Formula	Space group	Case	Method	Remark	Result
Pd8PtZn2	C2/m, monoclinic	-	SevenNet-0 (machine-learned potential)	-	K0 164 GPa
Ti2NbRu3	P4/mmm	Pd substituting for Ru (site 3 of 4), 16.7% Pd	DFT (r2SCAN)	-	average DOS within approximately ±0.4 eV of the Fermi level 0.832 states/eV per atom
AlCNNb	P3m1, trigonal	hafnium substituting for niobium (Hf_Nb) (next to 1 C and 4 N), on 1 of 12 sublattice sites	DFT (r2SCAN)	-	a-axis lattice constant 3.479 Å; c-axis length 13.99 Å; mean distance between the dopant and its 5 nearest neighbours 2.131 Å; change in cell volume per atom 0.552 %
Nb3Te	Pm-3n, cubic	indium substituting for niobium (In_Nb), on 1 of 24 sublattice sites	rev-vdW-DF2	-	average DOS within approximately ±0.4 eV of the Fermi level 0.619 states/eV per atom
rocksalt BiGd	-	-	hybrid DFT (HSE06)	-	average DOS within approximately ±0.2 eV of the Fermi level 0.095 states/eV per atom; largest on-site spin moment 6.896 μB
CuIrSrZn	R3m, rhombohedral	-	DFT (PBEsol)	-	average DOS within approximately ±0.2 eV of the Fermi level 0.449 states/eV per atom; average band velocity magnitude at EF 4.755 10⁵ m/s; isotropic shear modulus μ (Hill approximation) 30.19 GPa; Hill Young's modulus EH 79.43 GPa; C11 174.2 GPa; C12 80.73 GPa
FePt3	I4/mmm	(100) surface, 3.9 Å film	PBEsol+DMFT	-	maximum PM-phase persistent d-shell moment 3.016 μB; largest unscreened (instantaneous) d-shell local moment 3.125 μB
Al2BaPt2	P4/nmm, tetragonal	(100) surface, 6.6 Å thick film	DFT (r2SCAN)	-	theoretical VBM–CBM gap 0.00 eV
TaNbC2	R3m	(11-20) surface, 6.2 Å film	N12	-	average DOS within approximately ±0.2 eV of the Fermi level 0.409 states/eV per atom
F6MnPt	R-3, rhombohedral	(10-10) surface, 7.6 Å thick film	mTASK	not the ground state	largest on-site spin moment 4.575 μB
CaCuScSe3	P2_1/m, monoclinic	(001) surface, 16.9 Å thick film	DFT (r2SCAN)	-	VBM depth below vacuum 5.00 eV
CaGe2O5	P-1	Mg substituting for Ca, 1 in 4	hybrid DFT (HSE06)	-	theoretical widest band gap in the vicinity of the Fermi level 4.578 eV; theoretical occupied-unoccupied gap 4.578 eV